{"formula": "RbReO4", "sg": "I41/a", "case": "holes", "xc": "r²SCAN with spin–orbit coupling", "remark": "The holes are so heavy that they may hop rather than move in bands, which the calculation assumes", "Seebeck coefficient at 900 K (doping 1e+18 per cm³) [μV/K]": 909, "Seebeck coefficient at 900 K (doping 1e+19 per cm³) [μV/K]": 710, "Seebeck coefficient at 900 K (doping 1e+20 per cm³) [μV/K]": 512, "Seebeck coefficient at 900 K (doping 1e+21 per cm³) [μV/K]": 313}
{"formula": "chalcopyrite GaAlAs2", "xc": "r2SCAN", "isochoric specific heat at 298 K [J/(g K)]": 0.366}
{"formula": "Sr3CaNi2W2O12", "sg": "P1", "xc": "r²SCAN+U and HSE06", "remark": "signs depend on the cell's orientation", "piezoelectric stress coefficient (e21) [C/m²]": 0.06, "piezoelectric stress coefficient (e22) [C/m²]": 0.12, "piezoelectric stress coefficient (e23) [C/m²]": -0.05, "piezoelectric stress coefficient (e24) [C/m²]": -0.13, "piezoelectric stress coefficient (e25) [C/m²]": -0.02, "piezoelectric stress coefficient (e26) [C/m²]": -0.03}
{"formula": "La4Cu6MgS10 (lanthanum copper magnesium sulfide)", "sg": "P-1", "xc": "r2SCAN", "mean longitudinal polar phonon [meV]": 32}
{"formula": "Sr2AlO3F", "sg": "P4/nmm", "xc": "r2SCAN", "rms displacement at 298 K (F, c) [Å]": 0.098, "rms displacement at 298 K (F, perpendicular to c) [Å]": 0.122}
{"formula": "Zn2SnSe4 (zinc tin selenide)", "sg": "I-42m", "xc": "r²SCAN and r²SCAN+rVV10", "remark": "signs depend on the cell's orientation", "ions' part of the Pockels coefficient (r63) [pm/V]": 0.35, "ions' part of the Pockels coefficient (r41) [pm/V]": 0.23}
{"formula": "YIrSi (yttrium iridium silicide)", "sg": "Pnma", "case": "Ir 4f7/2 core electrons", "xc": "HSE06", "binding energy from the Fermi level [eV]": 59.56}
{"formula": "Ga8As7P", "sg": "F-43m", "xc": "r2SCAN", "remark": "signs depend on the cell's orientation", "piezoelectric stress coefficient (e14) [C/m²]": 0.23}